{"compound": "NbV3O10", "space_group": "Pm", "method": "rVV10", "remark": "doubtful", "conduction-band effective mass [m₀]": 1.73}
{"compound": "InGaAl2N4", "space_group": "P-42m", "method": "AM05", "conduction-band effective mass [m₀]": 0.20}
{"compound": "Na2CdSiS2Se2", "space_group": "Fmm2", "method": "LDA", "conduction-band effective mass [m₀]": 0.21}
{"compound": "CuSCO3F3", "space_group": "R-3", "method": "rVV10", "conduction-band effective mass [m₀]": 0.98}
{"compound": "Zn4SeS2Te", "space_group": "I-4", "method": "GGA-PBEsol", "conduction-band effective mass [m₀]": 0.12}
{"compound": "RbBaSb", "space_group": "P6_3/mmc", "method": "LAK", "conduction-band effective mass [m₀]": 0.32}
{"compound": "BaFeSO6", "space_group": "P312", "method": "TASK", "conduction-band effective mass [m₀]": 1.84}
{"compound": "Zn2Sn2GeO8", "space_group": "C2", "method": "r²SCAN", "conduction-band effective mass [m₀]": 0.26}